zinc-blende ZnSe, antisite selenium on the zinc sublattice (Se_Zn), total magnetic moment 1 μB for q = +1 and 0 μB for q = 0; DFT (r2SCAN); ΔQ (+1/0) 3.96 amu^½ Å; maximum ionic displacement between the +1 and 0 charge states 0.34 angstrom
tin on the silicon site near the Si4O5N2/silicon(001) interface, 1.2 Å from interface 2 in a-Si4O5N2, coordinated by 1 N and 3 O; hybrid DFT (HSE06) (remark: one site in one model; one charge is only metastable; includes a wider rearrangement of the stack; this method missed its lab check; includes rebonding); ΔQ (0/-2) 7.4 amu^½ Å